Task: estimate the DFT (LDA) result for zinc silicon nitride [R-3m, rhombohedral].
Answer: average electron effective mass 0.43 m_0

Task: estimate the DFT (LDA) result for Ge1 Pd1 W1 [P4/nmm, tetragonal] (remark: doubtful: it includes the strain energy of another functional's geometry).
Answer: formation energy from the elements 0.00 eV per atom

Task: estimate the DFT (PBE) result for SnGe4 [R3m].
Answer: formation energy from the elements 0.04 eV per atom

Task: estimate the DFT (PBEsol) result for rock-salt indium nitride (fixed ZrN cell).
Answer: Voigt–Reuss–Hill shear modulus 125.6 GPa, VRH Young's modulus 320.3 GPa, elastic constant C11 394.0 GPa, elastic constant C12 159.5 GPa and elastic constant C44 131.4 GPa

Q: What does LDA+SOC give for Hf1 S4 Zr1 [P3m1, trigonal]?
A: The average electron effective mass is 0.67 m_0.

Q: What does GFN1-xTB (tight binding) give for Ge5 Si9 [C2, monoclinic] (+1.6% equibiaxial strain in (001))?
A: The V/N is 23.2 Å³ per atom.

Q: What does DFT (PBE) give for B4 N1 P3 [R3m, rhombohedral] (remark: doubtful)?
A: The total (electronic + ionic) dielectric constant is 10.6.

Q: What does MACE-MPA-0 (machine-learned potential) give for thortveitite-type magnesium pyrophosphate (-0.8% equibiaxial strain in (001))?
A: The ΔE vs. the undeformed cell is 0.816 meV/atom and the avg. in-plane stress (+ = tension) is -1.500 GPa.